| compound | symmetry | case | theory | remark | result |
|---|---|---|---|---|---|
| Rb2RhF6 | P-3m1 | neutral Rb vacancy, 27-atom cell | r2SCAN+rVV10 | - | calculated maximum gap around the Fermi energy 2.188 eV; calculated E_LUMO − E_HOMO 0.000 eV |
| orthorhombic InAl3AsP3 | Pmm2, #25 | - | PET-OMat-S (machine-learned potential) | - | Voigt–Reuss–Hill shear modulus 40.41 GPa; aggregate Young's modulus Y (VRH) 102.2 GPa; alloy formation enthalpy from the Pmm2 parent compounds InAl3As4 and InAl3P4 4.069 meV per atom; Poisson's ratio (Hill) 0.265; empirical Vickers hardness estimate 6.102 GPa; longitudinal sound speed in the polycrystalline material 6.172 km/s |
| YSc2In2N5 | C2/m | - | r²SCAN | - | lattice parameter along the a axis 5.684 angstrom; unit-cell edge length b 16.54 angstrom; lattice parameter c 5.681 angstrom; density 6.309 g/cm³; mean nearest-neighbor separation 2.276 angstrom; β angle of the conventional unit cell 109.4 deg |
| orthorhombic Cs-Au-Ag compound Cs4Au3Ag | Pmm2, #25 | neutral cesium monovacancy (next to 7 Au), 32-atom cell, from the pure elements | AM05 | doubtful: it includes the strain energy of another functional's geometry | energy of formation 2.06 eV |
| CdHg3Se2Te2 | R3m | (11-20) surface, 6.7 Å film | r²SCAN | - | mean nearest-neighbor separation 2.688 angstrom; height difference between the highest and lowest nuclei in the film 5.118 angstrom; minimum distance between any two atoms 2.600 angstrom |
| Rh5Cu | C2/m | (010) surface, 7.5 Å film | r²SCAN | - | surface energy per unit area 2.46 J m⁻² |
| Ag2AsS3 | Imm2 | (010) surface, 17.1 Å film | LDA | - | average DOS within approximately ±0.2 eV of the Fermi level 0.394 states/eV per atom |
| tetragonal Ba2La4As3N2 | I4/mmm, #139 | - | r²SCAN | - | average DOS within approximately ±0.4 eV of the Fermi level 0.255 states/eV per atom |
| orthorhombic Ag-Sn compound Ag5Sn | Cmmm, #65 | - | HSE12 | - | calculated bandgap energy 0.00 eV |
| Ti5Ru4Zn | P4/mmm | neutral Zn-on-Ti antisite (site 3 of 3), 40-atom cell, from the pure elements | SevenNet-0 (machine-learned potential) | - | energy of formation 0.37 eV |
| SnGe2Si4 | P1 | - | mBEEF | - | average DOS within approximately ±0.4 eV of the Fermi level 0.073 states/eV per atom |
| tetragonal Ti-Ta-Nb-Ru compound Ti3Ta2NbRu6 | P4mm, #99 | tantalum-site tungsten (site 2 of 2), 1 in 4 | PBEsol | - | average DOS within approximately ±0.4 eV of the Fermi level 0.802 states/eV per atom |